First-principles data

TiPt$_6$Ga (P4/mmm), hydrogen in an interstitial position by r²SCAN => binding energy of one added H atom -0.69 eV, volume that one added H atom takes up 5.2 Å³, change of the cell's net moment with one H atom added 0.00 μB
Ba$_2$Y$_2$O$_5$ (C2/m), hydrogen in an interstitial position by r²SCAN (remark: may include the filling of a band) => binding energy of one added H atom -1.66 eV
TiW$_3$ (Fm-3m), hydrogen in an interstitial position by r²SCAN => binding energy of one added H atom -0.01 eV, volume that one added H atom takes up 2.9 Å³, change of the cell's net moment with one H atom added 0.00 μB
Pd$_3$Tl (Pm-3m), hydrogen in an interstitial position by r²SCAN => binding energy of one added H atom 0.47 eV, volume that one added H atom takes up 1.9 Å³, change of the cell's net moment with one H atom added 0.00 μB
ZrCu$_2$Al$_5$ (I4/mmm), hydrogen in an interstitial position by r²SCAN => binding energy of one added H atom -0.98 eV, volume that one added H atom takes up 3.7 Å³, change of the cell's net moment with one H atom added 0.00 μB
NdNi6Ge4 (P-6m2), interstitial H by LDA (remark: 4f moments left out) => binding energy of one added H atom -0.22 eV, volume that one added H atom takes up 2.7 Å³, change of the cell's net moment with one H atom added 0.00 μB
Y$_3$Pd (Pnma), hydrogen in an interstitial position by r²SCAN => binding energy of one added H atom 0.98 eV, volume that one added H atom takes up 1.9 Å³, change of the cell's net moment with one H atom added -0.88 μB
MgHg$_2$Te$_3$ (Cc), hydrogen in an interstitial position by r2SCAN+rVV10 => binding energy of one added H atom -1.66 eV, volume that one added H atom takes up 21.6 Å³, change of the cell's net moment with one H atom added 0.00 μB
monoclinic CoGe (C2/m), interstitial H by r²SCAN => binding energy of one added H atom -0.34 eV, volume that one added H atom takes up 2.7 Å³, change of the cell's net moment with one H atom added 0.00 μB
Sn$_2$GeSi (I-42d), hydrogen in an interstitial position by r²SCAN (remark: may include the filling of a band) => binding energy of one added H atom -1.31 eV